Computed values

Within r²SCAN, a Ga atom (neighbours O at 1.80, 1.81, 1.82 and 1.84 Å; nearest metal Zn at 3.01 Å; 3.75 Å from the defect) at an O vacancy (charge +2; the missing O was bonded to 1 In and 2 Ga; nearest metals In at 2.2 Å, Ga at 2.4 Å, Ga at 3.2 Å, In at 3.7 Å and Ga at 3.8 Å) in non-crystalline In–Ga–Zn oxide with [In]:[Ga]:[Zn] = 3:2:1 (remark: such values missed their lab check; a learned potential made the glass) is found to have a ⁷¹Ga quadrupole coupling constant (C_Q) of -10.4 MHz and a quadrupolar asymmetry parameter ηQ of 0.75.

Within r2SCAN+rVV10 on rescaled r2SCAN geometries, interstitial I in TaN in P-62m (another low site, I takes a site of N and pushes that atom out, I next to 5 Ta and 5 N, host Ta/N displaced off the lattice sites, 0.41 Å from the nearest ideal N site) (remark: not checked against measurements; the small cell strains the interstitial, raising its energy) is found to have a relative energy (above r2SCAN's most stable site, which has I next to 5 Ta and 5 N, host Ta/N displaced off the lattice sites; without zero-point energy) of 0.03 eV.

A Zn atom (neighbours O at 1.92, 1.96, 2.06 and 2.09 Å; nearest metal Zn at 2.95 Å; 2.49 Å from the defect) at interstitial H (charge +1; as a hydroxyl; nearest metals Zn at 2.4 Å, Zn at 2.4 Å, Zn at 2.5 Å, In at 2.7 Å and Zn at 2.8 Å) in non-crystalline In–Ga–Zn oxide with [In]:[Ga]:[Zn] = 1:1:2 was studied in HSE06 on r2SCAN geometries (remark: such values missed their lab check; a learned potential made the glass; includes a lasting rearrangement of the glass), where its ⁶⁷Zn C_Q equals -21.9 MHz and its quadrupolar asymmetry parameter ηQ equals 0.65.

Within r²SCAN, F-doped amorphous In-Ga-O (one F_O, In:Ga = 1:1) (O site originally coordinated by two Ga (1.88, 1.90 Å) and one In (2.18 Å), Fermi level at the CBM, referenced to ½F2 and ½O2) (remark: a learned potential made the glass; not checked against measurements; one site in one model; a lower form exists; may include the glass's own relaxation; it settled at another place or with other bonds) is found to have an E_f (q = +1) of -1.05 eV.

Within HSE06-D3(BJ)//r2SCAN+rVV10, the etch step (*Ge)GeHF2 + HCl(g) → *GeH + GeHClF2(g) (HCl breaking the last Ge-Ge back bond) on H-terminated Ge(111) (one H per surface Ge atom) (1.25 nm² surface cell) (remark: its k-points omit Γ, so the gap may be too wide) is found to have a slab LUMO energy vs. vacuum after reaction, with any gas-phase product removed of -3.05 eV.

C at an interstitial site near the interface between (0001)-oriented 4H-SiC and its Al2O3 overlayer (4.4 Å into the amorphous Al2O3 from interface 2, the C face, (000-1), of 4H-SiC against Al2O3, bonded to 1 Al + 2 O at charge +2, bonded to 3 Al + 1 O at charge -2, Fermi level at the VBM of 4H-SiC, against graphite) was studied in HSE (remark: one site in one model; includes a wider rearrangement of the stack; not checked against measurements), where its E_f (q = +2) equals 1.25 eV, its E_f (q = 0) equals 4.26 eV and its E_f (q = -1) equals 6.11 eV.

Within DD-PBE0 on HSE06 geometries, a pair made of Mg at the Si position and O in an interstitial position in 4H-silicon carbide (4H polytype, charge +1, spin 1/2, on the quasi-cubic site of Si, about C1 symmetry, nucleus: Si with 4 C at 1.86 to 1.88 Å, 1.86 Å from the atom with the most spin, the lower in isotropic coupling's size of 2 such) (remark: the isotropic part lacks core polarization) is found to have a ²⁹Si isotropic hyperfine coupling constant of 25.1 MHz and an anisotropic part b of the silicon-29 hyperfine interaction (where A∥ = a + 2b) of 0.50 MHz.

Within r2SCAN ΔSCF on r2SCAN+rVV10 geometries, a C atom (bonded to 2 H, O and C; one of 4 alike) of intact adsorbed Si(OEt)4 on hydroxylated (-111) surface of monoclinic ZrO2 with 4.5 bridging OH groups per nm² (θ = 0.75 nm⁻²) (remark: its lab check passed, but had no case like this; a bond of the surface opens) is found to have a binding energy Eb of the carbon 1s level with respect to the vacuum level of the surface without adsorbates (calibrated to one measured line) of 291.42 eV.

SiCl4* on Si-terminated IrSi(011) (b < a < c) at a preadsorbed Cl coverage of 7.6 nm⁻² (surface cell area 1.57 nm²) was studied in rev-vdW-DF2, where its Cl–Si bond length in the adsorbate equals 2.04 Å.

Within RPBE, a lone W adatom on two epitaxial Rh monolayers strained to the in-plane lattice of the underlying Ru(0001) (remark: not checked against measurements; the added element's arrangement is assumed) is found to have an adatom migration barrier for hopping in the most favourable direction of 0.481 eV.

Within harmonic transition-state theory on rev-vdW-DF2, the reaction Zn(C2H5)(dmap)* → Zn(C2H5)* + dmap* on Ni(111) (dmap: 1-dimethylamino-2-propoxide) (remark: this method missed its lab check on barriers) is found to have a log10 of the forward rate constant in s⁻¹ at 200 °C of 10.6, a log10 of the forward rate constant in s⁻¹ at 300 °C of 11.0, a log10 of the forward rate constant in s⁻¹ at 400 °C of 11.3, a log10 kb (s⁻¹ per site, unit coverages) at 300 °C of 7.5 and a log10 γ at 300 °C, γ = reaction probability per gas-surface collision of 0.0.

the aqueous cleavage of the Si-Si bond of SiH2(SiH3)-SiH3 (a cluster model of silicon) by HF2⁻ (no further explicit waters, etchant at 1 mol/L, associative path) was studied in ωB97M-V/SMD//B3LYP-D4 (remark: this method missed its lab check; with so few waters the separated reactants lie too high, so the etchant seems too reactive), where its ΔE_elec of the product complex vs. separated reactants equals -121.0 kJ/mol.

the fcc Cu Σ5(001) twist GB with Co solute (Cu-site substitution, solute areal density 1.56 nm⁻²) was studied in PBEsol + Landauer transport (remark: the same calculation in r2SCAN missed its lab check on pure metals' clean boundaries; the functionals differ widely on the added resistance; what a magnetic solute adds depends strongly on the functional; may not be converged), where its solute-induced increase in specific grain boundary resistance equals 0.098 fΩ m², its resistance–area product (RA) equals 0.258 fΩ m², its average electron reflection coefficient equals 22.3 % and its area-normalized Landauer conductance equals 0.8630 ×10¹⁵ S/m².

The etch step (*O)3SiF + H(g) → (*O)2SiHF + *O• (H• breaking the Si-O back bond, from the Si side) on amorphous SiO2 with 4.1 F per nm² (at a site where one Si atom starts bonded to F at 1.56, O at 1.61, O at 1.62, O at 1.63 Å, 1.45 nm² cell) was studied in RPBE//r2SCAN+rVV10 (remark: r2SCAN+rVV10 missed its lab check on barriers; one patch of a glass that a learned potential made; one site of one small amorphous model; semilocal DFT tends to lower or remove radicals' barriers; the surface is metastable, as it has a lower form), where its activation barrier relative to the adsorbed state equals 1.81 eV, its ETS relative to the separated reactants equals 1.99 eV, its reverse reaction barrier equals 1.48 eV and its Ea,overall (largest rise from any state to a later one) equals 1.99 eV.

A C atom (in C2H6N; bonded to 3 H and N; one of 2 alike) of the adsorbed product of the step Ti(NMe2)4 → Ti(NMe2)3* + NMe2* on clean (110)-oriented InP surface (θ = 0.68 nm⁻²) was studied in PBEsol ΔSCF on r2SCAN+rVV10 geometries (remark: its lab check passed, but had no case like this; the product may have lower forms), where its binding energy Eb of the carbon 1s level with respect to the vacuum level of the surface without adsorbates (calibrated to one measured line) equals 289.69 eV.

Within PBEsol on HSE06 geometries, a pair made of Mn at the Ga position and a vacancy on the Ga sublattice in wurtzite gallium(III) nitride in P63mc (charge -2, spin 3/2, about Cs symmetry, nucleus: Mn with 4 N at 1.72 to 1.99 Å, part of the defect and with the most spin) (remark: transition-metal guests' couplings missed their lab check; may be spin-contaminated; the orbital term is left out, and may be large) is found to have a ⁵⁵Mn isotropic hyperfine coupling constant of -86.9 MHz and a dipolar part T of the ⁵⁵Mn hyperfine interaction (A∥ = a_iso + 2T) of -52.3 MHz.